H-free a-SiO_xC_y with 9 at.% C (cell composition Si42C10O64), reaction Si-C + NH3 → Si-NH2 + H-C of one molecule with one Si-C bond, at one 1.96 Å bond picked for a low product, with the attacked Si bonded to 3 O and 1 C, and the leaving C to 4 Si at angles of 105°, 106° and 127° to the bond, in the product by r²SCAN+rVV10 (remark: the glass is a bond-switching model) → Bader atomic charge Q of the attacked silicon centre 3.22 e, atoms-in-molecules (AIM) net charge of the leaving carbon -2.07 e, AIM charge on the nitrogen atom from the reactant molecule -1.70 e, transferred-H Bader charge 0.06 e
monoclinic hafnium oxide (space group P21/c), C interstitial (C_i), spin state with total moment 0 μB for defect charge +4 and 1 μB for defect charge +3, metastable form of the defect at charge +3 by HSE06 hybrid DFT (remark: one charge is never the lowest (negative U); the host also self-traps holes; such energies were too low in their lab check) → vertical emission energy for recombination of a valence band hole with the defect in charge state +3 3.26 eV
atomic Ir adsorbed on Ir(111) precovered with 9.7 Zn per nm², 1.03 nm² cell by rev-vdW-DF2 → net charge of the adsorbed species by Bader analysis -0.48 e, adsorbate-induced work function change 0.08 eV, wavenumber of the stiffest harmonic adsorbate mode 128 cm-1
α-cristobalite SiO2(101) with 4.9 F per nm², surface Si atom (bonded to 4 O; 2.9 Å below the surface's top heavy atom; one of 4 alike) by PBEsol ΔSCF on r²SCAN+rVV10 geometries (remark: its lab check passed, but had no case like this) → vacuum-referenced Si 2p3/2 core-level binding energy calibrated against one experimental peak 109.49 eV
the reaction AlH(CH2CHCH2)* → Al(CH2CHCH2)* + H* on Al/Co-terminated CoAl(110) by harmonic transition-state theory on rev-vdW-DF2 (remark: this method missed its lab check on barriers) → log10 k_fwd (s⁻¹) at 200 °C 13.0, log10 k_fwd (s⁻¹) at 300 °C 13.0, log10 k_fwd (s⁻¹) at 400 °C 13.0, log10 of the reverse rate constant in s⁻¹ at 300 °C, per site at unit coverages 8.5
V_O defect in the interface region of a-HfO2 on a-In3GaZn2O8, 1.4 Å into the amorphous HfO2 from interface 2, total charge 0, reaction: the O vacancy + H2 → 2 H on its cations by RPBE (remark: one path at one site in one model; the H2 is bound to the site; not checked against measurements) → transition-state energy relative to the isolated neutral site and gas-phase H2 1.54 eV, final-state energy relative to the isolated neutral site and gas-phase H2 0.44 eV
wurtzite-phase Ga0.75Sc0.25N in which 2.08% vacancies on the cation sublattice are compensated by 2.08% vacancies on the nitrogen sublattice, zero external stress, random alloy modelled by one Ga35Sc12N47 SQS, no domain walls by HSE06 hybrid DFT (remark: not checked against measurements) → e33 1.34 C m⁻², e31 -0.36 C m⁻², e15 -0.24 C m⁻², effective thin-film piezoelectric coefficient e31,f -0.89 C m⁻²
(010) YF3, top Y atom (originally bonded to 8 F) carrying 2 hfac (the surface has 2 F fewer), cell area 1.66 nm² by r²SCAN+rVV10 (remark: a state may be metastable) → q_Bader(Y) 2.42 e, sum of the Bader charges of the ligands -1.59 e, displacement of the Y atom toward the vacuum 0.10 Å, shortest yttrium–surface bond length 2.26 Å, remaining surface coordination of the Y atom, ligands excluded 6
aqueous conversion of [Ca(NH3)(H2O)7]²⁺ (square antiprismatic, singlet) to [Ca(NH3)(H2O)6]²⁺ (capped octahedral, singlet), liquid water as the balancing species by ωB97M-V/SMD//B3LYP-D4 with no outer waters (remark: not checked against measurements) → standard Gibbs free energy change at 25 °C 3.6 kJ/mol
tungsten (space group Im-3m), unsupported 2.92-nm-thick nanosheet with (110) faces, made, 13 monolayers by PBEsol on rescaled r²SCAN geometries (remark: this method missed its lab check on elements' work functions) → electron work function 4.90 eV
Cl-doped (11-22)[1-100] symmetric tilt grain boundary in hcp Ru, GB solute coverage = 1.06 atoms nm⁻² by r2SCAN meta-GGA (remark: this method missed its lab check) → most negative segregation energy among the sites, from the most stable site in bulk Ru (negative = attractive) -0.90 eV
wet chemical oxidation of the Ge-Si bond in SiGe (cluster model GeH3-SiH3) by aqueous H2O2, 3 additional explicit water molecules, 1 M etchant, stepwise oxidation by LC-ωPBE-D3(BJ)/SMD//B3LYP-D4 (remark: this method missed its lab check) → Gibbs free energy of the reactant complex relative to the separated reactants at 25 °C 25.0 kJ/mol, relative Gibbs energy of the intermediate (bond unbroken, 25 °C, separated reactants = 0) 106.3 kJ/mol, Gibbs energy of the second transition state relative to the separated reactants (Ge-O forms, Ge-Si breaks, O-O breaks and H transfer, 25 °C) 157.1 kJ/mol, relative free energy of the product complex (PC) at 25 °C, with the sum of the isolated reactants set to zero -397.9 kJ/mol
gaseous [InH2(OiPr)]2 by PBE0-D3(BJ) → electric dipole moment 0.02 D, HOMO level -7.36 eV, calculated HOMO-LUMO separation 6.87 eV, vibrational zero-point energy 581.6 kJ/mol, standard molar entropy at 298 K 535 J/(mol K), ω of the strongest IR band (harmonic) 1833 cm-1
the gas-phase dissociation SbHF → SbH + F by PBE0-D3(BJ)//ωB97X-D3(BJ) (remark: not checked against measurements) → 0 K bond dissociation energy 4.10 eV
the reaction cyclo[CH(SiCl)CHCHCHCH]* → (Cp)* + SiCl* on Si-terminated Mo3Si(110) by rev-vdW-DF2 (remark: the barrier may be far too high, as the path may not begin at the reactant's lowest pose) → transition-state Si–C bond length for the bond being broken 3.15 Å, modulus of the imaginary harmonic frequency of the transition structure on a rigid slab 69 cm-1, total net Bader charge of the adsorbed species in the TS geometry -0.63 e, zero-point energy correction to the forward activation energy 0.03 eV
Si2N2O (space group Cmc21), La migration by the interstitial mechanism, path: the lowest for long-range travel along one line, charge +3 by r2SCAN meta-GGA (remark: not checked against measurements) → activation energy for migration under hydrostatic strain, volume change -1.5% 1.632 eV, activation energy for migration under hydrostatic strain, volume change +1.5% 1.623 eV, Em at -2% biaxial (001) in-plane strain 1.689 eV, Em at +2% biaxial (001) in-plane strain 1.553 eV, Em under [100] uniaxial stress at -1% strain 1.618 eV, Em under [100] uniaxial stress at +1% strain 1.649 eV
amorphous In2O3, O atom (bonded to 4 In; 3.35 Å from the defect) at interstitial H (charge +1; as a hydroxyl; nearest metals In at 2.6 Å, In at 2.6 Å, In at 2.6 Å, In at 3.1 Å and In at 3.5 Å) by r2SCAN meta-GGA (remark: such values missed their lab check; a learned potential made the glass) → ¹⁷O NMR quadrupolar coupling parameter C_Q 2.12 MHz, ηQ 0.75
InGaZnO4 with an amorphous structure, In atom (neighbours O at 2.07, 2.23, 2.23, 2.23 and 2.25 Å; H at 1.87 Å; nearest metal Ga at 3.02 Å; 1.87 Å from the defect) at interstitial H (charge -1; as H on metal; nearest metals Ga at 1.9 Å, In at 1.9 Å, Ga at 3.2 Å, Ga at 3.2 Å and Ga at 3.4 Å) by r²SCAN ΔSCF (remark: not checked against measurements; a learned potential made the glass; usually not the lowest form at this charge; includes a lasting rearrangement of the glass; without the cell's charged background, about 0.2 eV higher per unit of positive charge) → In 3d core-level binding energy shift relative to the In average in the defect-free film -0.03 eV
ReH⁺ formation from gas-phase Re(O)H (e⁻ + Re(O)H → ReH⁺ + O + 2e⁻) by PBE0-D3(BJ)//ωB97X-D3(BJ) (remark: not checked against measurements; includes a large, rough spin-orbit shift; a ground state's spin is unsure) → thermochemical onset at 0 K 13.59 eV
the reaction SiCl2* → SiCl* + Cl* on Si-terminated PtSi(011) (axes b < a < c) by optB88-vdW//rev-vdW-DF2 (remark: not checked against measurements) → energy of reaction with all species adsorbed separately -0.43 eV
the gas-phase reaction Ru(EtCp)(dmpd) + C6H5OH → Ru(OC6H5)(dmpd) + EtCpH, second reactant: a molecular model of a phenolic hydroxyl; surface modeled: an oxidised carbon mask, or a resist; EtCpH: 1-ethylcyclopentadiene, dmpd: 2,4-dimethylpentadienyl by ωB97X-D3(BJ) → r_Ru–O (new bond in product 1) 1.89 Å, Mayer bond index for the Ru-O bond formed in the first product 0.65, q_Hirshfeld(Ru) in product 1 0.44 e, d(H–C) of the new bond in the second product 1.11 Å, Mayer bond order of the second product's new hydrogen–carbon bond 0.92
clean TiN(100), TiCl4 adsorbed on a full inhibitor layer of bis(dimethylamino)dimethylsilane (bound by SiMe2(NMe2)2 → SiC4H12N* + C2H6N*; 1.1 per nm²), supercell area of 1.78 nm² by rev-vdW-DF2//r²SCAN+rVV10 (remark: not checked against measurements) → molecular adsorption energy, E(surface + molecule) − E(surface) − E(molecule) -2.52 eV
second transition state in the aqueous cleavage of the Ge-N bond of Ge(OH)3-NH2 (a cluster model of the oxidised surface of a nitride of Ge) by F⁻, 3 further explicit waters, etchant at 1 mol/L, associative path; at this point: H transfer by ωB97M-V/SMD//B3LYP-D4 → WBI of the Ge–N bond to the leaving group 0.60, intrinsic atomic orbital (IAO) charge on the Ge center 1.73 e, IAO-derived partial atomic charge on the N being displaced -0.84 e
LaCp3 adsorbed on bare Cu(111), adsorbed as the whole molecule, 1.14 per square nanometre by rev-vdW-DF2 (remark: at best metastable, as a reacted form is lower in r2SCAN+rVV10) → d_min(La_ads-Cu_surf) 3.42 Å